Computed values

1. indium gallium zinc oxide (space group P2/m, No. 10), pair made of a Zn-on-Ga antisite and a substitutional Al impurity at the Ga site (Zn_{Ga}–Al_{Ga}), Ga and Zn ordered in rows, charge -1, atom: Zn with 5 O at 1.98 to 2.37 Å, part of the defect: PBEsol ΔSCF on r2SCAN geometries (remark: such values missed their lab check, which had only other elements) binding-energy shift of the Zn 2p photoemission peak from its position in the defect-free material -0.50 eV